{"compound": "Bi2Fe4O9", "space_group": "Pbam", "method": "r2SCAN+U", "net magnetic moment [μB per atom]": 0.00}
{"compound": "ZrNbC", "space_group": "Pnma", "method": "r2SCAN meta-GGA", "net magnetic moment [μB per atom]": 0.00}
{"compound": "ordered Sn0.5Ge0.5Te", "space_group": "Pm, monoclinic", "method": "r2SCAN meta-GGA", "net magnetic moment [μB per atom]": 0.00}
{"compound": "Y2O2Te (yttrium oxytelluride)", "space_group": "I4/mmm, tetragonal", "method": "HSE06 hybrid DFT", "net magnetic moment [μB per atom]": 0.00}